## MnWV4 in I-4m2
WC results
remark: doubtful: it includes the strain energy of another functional's geometry
enthalpy of mixing ΔH_mix from the Fd-3m end members WV2 and MnV2: 41.86 meV/atom